Computed values

## tetragonal barium zirconium titanium oxide (Ba$_{2}$ZrTiO$_{6}$) (P4/mmm), -1% uniaxial strain along [001]
MACE-MPA-0 (machine-learned potential) results
volume: 14.2 Å³ per atom

## monoclinic Mg$_{2}$Mn$_{2}$Ni$_{11}$In$_{7}$ intermetallic (C2/m)
PBE results
volume: 15.1 Å³ per atom

## hexagonal hafnium tungsten nitride (HfWN$_{2}$) (P$\bar{6}$m2), at 4 GPa
SevenNet-0 (machine-learned potential) results
volume: 10.2 Å³ per atom

## orthorhombic Ba$_{3}$NbO$_{9}$SnZr (Amm2)
SevenNet-l3i5 (machine-learned potential) results
volume: 14.9 Å³ per atom